DFT results

orthorhombic MgGeN2 [Pna21], +3% biaxial strain in the (100) plane by LDA -> cell volume per atom 11.9 Å³/atom
Ge2SiN4 [P21/m], -1.5% biaxial strain in the (001) plane by SevenNet-l3i5 (machine-learned potential) -> ΔE vs. the undeformed cell 5.830 meV atom⁻¹, average in-plane normal stress (+ tensile, − compressive) -5.226 GPa
WSeTe, nanosheet, biaxial strain ε∥ = +1% by PBE -> lowest zone-center optical phonon frequency (negative if imaginary) 137.0 1/cm
trigonal scandium aluminum arsenide ScAlAs2 [P3m1], at a pressure of 4 GPa by GW (G0W0 from PBEsol) -> computed smallest direct gap 2.375 eV
TaVN2 [Pmm2] by PET-OMat-S (machine-learned potential) -> heat of formation -1.17 eV atom⁻¹
orthorhombic intermetallic W3Mo4 [Fmmm], (001)-plane biaxial strain: +0.8% by EAM (force field) -> cell volume per atom 15.9 Å³/atom
trigonal zirconium tantalum niobium nitride ZrTa2NbN4 [P3m1] by PBE -> heat of formation -0.86 eV atom⁻¹
spinel Co3S4, (110)-plane biaxial strain: +1.5% by RPBE -> density of states within about 0.4 eV of the Fermi energy 0.689 states/eV per atom
trigonal Bi5AsSe3Te3 [P3m1] by r2SCAN+rVV10 -> lowest zone-center optical phonon frequency (negative if imaginary) 16.04 1/cm
monoclinic HgMg3S3Te [Cm] by SevenNet-l3i5 (machine-learned potential) (remark: without LO-TO splitting) -> top zone-centre optical mode 317 1/cm
K3BrI2 [P-3m1] by PBE -> directionally averaged hole effective mass (harmonic mean) 1.302 mₑ
aphthitalite (K3NaS2O8) by PBEsol -> average electron effective mass 0.51 mₑ
rock-salt RbH, (001)-plane biaxial strain: -2% by PBEsol -> mass per unit volume 2.884 g/cc, mean nearest-neighbor separation 2.894 angstrom, minimum distance from Rb to its nearest neighbors 2.894 angstrom, longest Rb bond length in the first coordination shell 2.972 angstrom, perpendicular strain ε⊥ along the (001) normal 0.625 %; vs measured: unstrained RbH (cubic, Fm-3m): density 2.6 g/cm³ (298 K)
rhombohedral MgCdSTe [R3m], (11-20)-plane biaxial strain: +1% by PBE (remark: without LO-TO splitting) -> top zone-centre optical mode 254 1/cm
trigonal platinum tin telluride Pt2SnTe6 [P-3m1], ε_[1-100] = -3%, uniaxial by PBE+D3(BJ) -> computed electronic band gap 0.00 eV
tetragonal ordered AlAs0.5Sb0.5 [P-4m2] by PET-OMAD-S+D3(BJ) (machine-learned potential) -> C44 43.15 GPa, polycrystalline Poisson's ratio ν (Hill average) 0.278, empirically estimated Vickers hardness 4.915 GPa, longitudinal sound velocity vl (polycrystalline) 5.052 km/s, transverse elastic wave velocity in the polycrystal 2.802 km/s, Debye temperature ΘD from the average sound velocity 317.4 K